Crystal, Symmetry, System, Functional, Remark, Result, measured
ZrO2, P42/nmc, "temperature: 300, grain: 20", Boltzmann equation in r2SCAN, -, "average κ_L at 300 K (BTE, r2SCAN) 5.53 W/(m·K); r2SCAN lattice thermal conductivity at 300 K for a grain size of 20 nm 4.0 W/(m·K)", "thermal conductivity = 2.5 W/(m K) (tetragonal, ceramic, 293 K, Y2O3-stabilised (Y-TZP))"
InSnF3, P4mm, "gap: HSE06, wavelength: 589, thickness: 500", r²SCAN, -, theoretical Kane energy at the minimum direct band gap 1.90 eV, -
DyRh3B2, P6/mmm, -, r²SCAN, -, mean atomic volume 13.0 Å3/atom, -
TlAuCl4, C2/c, -, r2SCAN+rVV10, without LO-TO splitting, ω_max(Γ) 352 cm^-1, -